## hydroxylated rutile SnO₂(110) with 4.7 terminal OH and 4.7 bridging OH per nm², reaction O-In(acac)2* + H2O → O-In(OH)(acac)* + Hacac (co-reactant's ligand exchange; following O-H* + In(acac)3 → O-In(acac)2* + Hacac; the grafted In is bonded to one O and one OH of the surface), in-plane supercell area 1.29 nm²
r2SCAN+rVV10 results
remark: other bonds change too; sensitive to the slab's thickness
ΔE_ZPE of the overall reaction, from separated reactants to separated products: 0.14 eV

## amorphous mixed oxide of indium, gallium and zinc in the atomic proportions 2:3:1, O atom (bonded to 2 In, 1 Ga and 1 Zn; 3.25 Å from the defect) at an O vacancy with one H 2.9 Å away (charge -1; as H on metal; the missing O was bonded to 2 In and 2 Ga; the metals nearest to the vacant site are Zn at 0.9 Å, In at 2.2 Å, In at 2.4 Å, Ga at 2.6 Å and Zn at 3.4 Å)
HSE06 on r2SCAN geometries results
remark: such values missed their lab check; a learned potential made the glass; metals trap two of the electrons, and in HSE06 such forms are almost never as stable as charge +1
¹⁷O quadrupole coupling C_Q (eQV_zz/h): -3.53 MHz

## SiO₂ over Si₃N₄, N atom (bonded to 3 Si at 1.68 to 1.77 Å; bonded to the added Si; 6.5 Å into the amorphous Si3N4 from the other interface) at interstitial Si (charge 0; 6.6 Å into the amorphous Si3N4 from the interface) in a stack
r2SCAN ΔSCF on HSE06 geometries results
remark: atoms' shifts narrowly missed their lab check; one small model of the interface; includes a wider rearrangement of the stack; a bond of the stack has broken; not converged with the cell's size
defect-induced shift in the N 1s binding energy of the same atom: -0.65 eV

## amorphous In-Ga-Zn oxide (In:Ga:Zn = 3:2:1), In atom (neighbours O at 2.04, 2.10, 2.10, 2.12, 2.37 and 2.50 Å; nearest metal Zn at 3.05 Å; 2.33 Å from the defect) at interstitial H (charge +1; as a hydroxyl; nearest metals In at 2.3 Å, In at 2.5 Å, In at 2.6 Å, Zn at 2.7 Å and In at 2.8 Å)
LAK ΔSCF on r2SCAN geometries results
remark: not checked against measurements; a learned potential made the glass; without the cell's charged background, about 0.2 eV higher per unit of positive charge
In 3d core-level binding energy shift relative to the In average in the defect-free film: 0.32 eV

## aqueous oxidation of the Si-B bond of SiH2(OH)-BH3⁻ (a cluster model of boron-doped silicon) by H2O2 with HCl, 3 additional explicit water molecules, 1 M preassociated etchant, single-step oxidation
DLPNO-CCSD(T)/CBS//B3LYP-D4 plus ωB97M-V/SMD solvation results
remark: this method missed its lab check
Gibbs free energy of association of the separated reactants into the reactant complex at 25 °C: 4.8 kJ mol⁻¹
ΔG‡ relative to separated reactants for Si-O bond formation, B-O bond formation, Si-B bond breaking, O-O bond breaking and H transfer, 25 °C: 100.5 kJ mol⁻¹
Gibbs energy ΔG of the post-reactive complex relative to the reactants at infinite separation (25 °C): -514.8 kJ mol⁻¹

## Pb2ZrTiO6 (R3m), Ru on Zr's site, in the growth that favours it most, with chemical potentials relative to the elements of 0 eV for Ru and -7.58 eV for Zr
r2SCAN with HSE06 band edges results
remark: not checked against measurements
defect formation energy ΔHD,q (q = -2, EF = EV): 4.90 eV
defect formation energy ΔHD,q (q = -4, EF = EV): 12.62 eV
defect formation energy at mid-gap: 0.36 eV

## a free-standing (011) film of 8 cation layers cut from polar orthorhombic (Pca21) Hf0.5Zr0.5O2, polar axis c, Hf and Zr in alternate planes, bare
r2SCAN on r2SCAN+rVV10 geometries results
remark: not checked against measurements; includes the effect of the field from its faces' net charge; it may have no barrier to the lower form; only metastable
slab energy in excess of the bulk crystal divided by the total area of both surfaces: 1.777 J m-2
relative energy ΔE referenced to monoclinic P21/c bulk: 574.4 meV per cation

## IrAl (Pm-3m), V migration by the vacancy mechanism, on Al's site, paired with a vacancy of Al
optB86b-vdW on r2SCAN geometries results
remark: not checked against measurements
Eb(solute–vacancy), with Eb > 0 for attraction: -0.01 eV

## HfO₂/SiO₂ on strained Si₀.₇₅Ge₀.₂₅(001) lattice-matched in plane to Si, Si atom (bonded to 4 O at 1.60 to 1.67 Å; 2.7 Å from the defect's centre; 2.4 Å into the amorphous SiO2 from the Si0.75Ge0.25/SiO2 interface at the channel's lower face) at interstitial H (charge +1; 2.8 Å into the amorphous SiO2 from the SiO2/HfO2 interface nearest the channel's lower face) in a stack
HSE06 ΔSCF results
remark: atoms' shifts narrowly missed their lab check; one small model of the interface; the alloy is an ordered stand-in; the frozen core made Si's shifts 12% too large in test molecules
defect-induced shift in the Si 2p binding energy of the same atom: 0.35 eV

## bilayer of BiTeI (I-Bi-Te from the bottom) on BiTeI (Te-Bi-I from the bottom) sliding from AbC AbC to AbC BcA stacking, site order: bottom to top, uppercase = anion
r2SCAN+rVV10 results
remark: not checked against measurements
ideal interlayer shear strength for sliding from AbC AbC stacking: 216 MPa

## TiC (Fm3̄m), vacancy-mediated Rh diffusion, substitutional on the C site, paired with a C vacancy, chemical potentials limited by the elemental phases or spontaneous vacancy formation, competing compounds neglected
PBEsol on r2SCAN geometries results
remark: the same calculation in r2SCAN missed its lab check; diffusion in real samples may be far faster
activation energy for diffusion including vacancy formation in the titanium-rich limit: 2.03 eV
activation energy for diffusion including vacancy formation in the carbon-rich limit: 2.70 eV

## gas-phase dissociative ionization e⁻ + VCl3(NEt2) → VCl2(NEt2)⁺ + Cl + 2 e⁻
r2SCAN-D4//ωB97X-D3(BJ) results
remark: not checked against measurements
thermochemical reaction threshold ΔE(0 K): 11.14 eV

## WC (P6̄m2), vacancy-mediated Fe diffusion, substituting for C, as a complex with a vacant C site
r2SCAN results
remark: this method missed its lab check; an upper bound; a lower path may be missing
diffusion activation energy at constant vacancy concentration: 2.13 eV

## cubic Y₂O₃, Cu-for-Y substitution (Cu_Y), 6-fold O-coordinated Y site, mean distance 2.28 Å, total magnetic moment 2 μB for q = 0 and 1 μB for q = -1, metastable configuration for q = -1
r2SCAN results
remark: the host also self-traps holes; such barriers missed their lab check, and real ones can be far lower
nonradiative hole capture barrier in the Marcus approximation, charge state -1 before capture: 0.04 eV

## rearranged configuration of F- and NH-bearing amorphous Si₃N₄, one impact of a neutral 50 eV Ar atom, incident at 75° from the normal, on a line that passes 1.95 Å from F 0.4 Å below the top and 1.99 Å from H 0.7 Å above the top, slab at 0 K
r2SCAN molecular dynamics results
remark: one trajectory, not a mean; a learned potential made the glass
maximum N recoil energy in the slab: 0.67 eV
maximum F recoil energy in the slab: 3.93 eV
maximum H recoil energy in the slab: 0.07 eV

## reaction Co(tmeda)Cl2* + Si* → Co(tmeda)Cl* + SiCl* on Co/Si-terminated CoSi2(110), tmeda: tetramethylethylenediamine
rev-vdW-DF2 results
remark: this method puts whole depositions too far uphill
surface reaction energy ΔE, each adsorbate in its own cell: -1.08 eV

## bare, unpassivated (110) In₀.₅Ga₀.₅As, S atom (bonded to 2 H, and to Ga of the surface) of intact adsorbed H2S, adsorbed at an areal density of 0.69/nm²
r2SCAN ΔSCF on r2SCAN+rVV10 geometries results
remark: not checked against measurements; the alloy is an ordered stand-in
ΔEB(S 2p3/2) relative to S bound to 2 H in H₂S(g): -1.82 eV
ΔBE_initial(S 2p3/2) vs. S bonded to 2 H in H₂S(g): 1.38 eV
screening contribution to the S 2p3/2 binding energy shift with respect to S bound to 2 H atoms in gaseous H₂S: -3.20 eV

## 2×1-reconstructed silicon (100) surface with each dimer capped by one NH₂ and one H, every NH₂ at the same end along the row, reaction N-H* + SiH3(NiPr2) → N-SiH3* + HNiPr2 (first ligand exchange), A_cell = 1.18 nm²
HSE06-D3(BJ)//r2SCAN+rVV10 results
remark: r2SCAN+rVV10 missed its lab check on barriers
Ea (from the adsorbed state): 0.82 eV
energy of the transition state with respect to the infinitely separated reactants: 0.31 eV
reverse activation energy relative to the adsorbed products: 1.28 eV
overall energy barrier including desorption (largest rise from any state to a subsequent one): 0.82 eV

## TiSi₂(001) (Strukturbericht C54, clean surface), surface Si atom (bonded to Si and 4 Ti, and to B of the adsorbate; 0.2 Å below the adsorbate-free surface's top heavy atom) beside intact adsorbed BMe3, adsorbed at an areal density of 0.64/nm²
r2SCAN on r2SCAN+rVV10 geometries results
remark: the thin slab distorts; the surface is metastable, as it has a lower form; a bond of the surface opens
initial-state Bader charge of Si (no core hole): -0.52 e
Bader charge on core-ionised Si, counting the hole's positive charge: -1.20 e

## amorphous InGaZnO₄, O atom (bonded to 2 Ga and 1 Zn; 3.98 Å from the defect) at an O vacancy holding one H (charge -1; as H on metal; the missing O was bonded to 2 In and 2 Zn; nearest metals Zn at 1.8 Å, Zn at 2.0 Å, In at 2.1 Å, In at 2.6 Å and Zn at 3.8 Å)
r2SCAN results
remark: such values missed their lab check; a learned potential made the glass; it may ionize in a larger cell; metals trap two of the electrons, and in HSE06 such forms are almost never as stable as charge +1
¹⁷O quadrupole coupling C_Q (eQV_zz/h): 5.36 MHz
ηQ: 0.61

## In adatom on Au(111)
r2SCAN+rVV10 results
remark: this method missed its lab check on barriers
hopping diffusion barrier E_hop along the lowest-barrier direction: 0.061 eV
surface exchange barrier: 0.682 eV

## unpassivated Al(111) surface, reaction InMe3 → InMe2* + Me* (dissociative adsorption), in-plane supercell area 1.10 nm²
transition-state theory on RPBE//r2SCAN+rVV10 results
remark: r2SCAN+rVV10 missed its lab check on barriers
log rate (base 10, s⁻¹ per free site) with the gas at 1 Torr as the initial state, at 400 °C: -2.7

## c-BN, Mg-for-B substitution neighboring a N-site vacancy (Mg_B–V_N), charge +2, atom: Mg with 3 N at 1.90 Å, part of the defect
r2SCAN results
ground-state partial charge on magnesium from Bader analysis: 1.60 e

## Ga₃AlP₄ (P4̄3m), Na-for-Al substitution (Na_Al), alloy with ordered site occupancies
DD-RSH-CAM results
photoluminescence linewidth at 300 K for recombination of a conduction-band electron with the defect in charge state -1: 0.31 eV